DFT results

Q: What does r2SCAN give for the ZrTaIr2(110) surface [P4/mmm, tetragonal] (8.4 Å film)?
A: The surface energy is 2.4 J m-2.

Q: What does r2SCAN give for the Pb3CdSnTe5(010) surface [Cm, monoclinic] (4.5 Å film)?
A: The surface energy is 0.2 J m-2.